Computed values

Task: estimate the DD-RSH-CAM result for Ba on In's site in InAl7N8 (space group Cm) (an ordered alloy).
Answer: nearest-neighbour Ba–N distance, charge state +3 2.43 Å, Ba displacement from the ideal lattice site, charge state +3 0.77 Å, nearest-neighbour Ba–N distance, charge state +1 2.34 Å, Ba displacement from the ideal lattice site, charge state +1 0.20 Å, nearest-neighbour Ba–N distance, charge state 0 2.33 Å and Ba displacement from the ideal lattice site, charge state 0 0.22 Å

Q: What does r²SCAN give for Ba on C's site in Si2CN4 (space group Aea2) (remark: this charge state isn't settled)?
A: The nearest-neighbour Ba–N distance, charge state +1 is 2.59 Å, the Ba displacement from the ideal lattice site, charge state +1 is 2.10 Å, the nearest-neighbour Ba–N distance, charge state -1 is 2.49 Å, the Ba displacement from the ideal lattice site, charge state -1 is 1.89 Å, the nearest-neighbour Ba–N distance, charge state -2 is 2.29 Å and the Ba displacement from the ideal lattice site, charge state -2 is 1.73 Å.